CV2 (11-20) [P-3m1] (5.7 Å film) was studied in GGA-PBEsol, where its mean distance to the nearest neighbour equals 1.965 Å, its distance between the film's outermost nuclei equals 4.402 Å and its shortest distance between two atoms equals 1.938 Å.
Within MACE-MPA-0 (machine-learned potential), GaIn2Sb3 [Imm2] (remark: without LO-TO splitting) is found to have a top optical phonon of 196 cm⁻¹.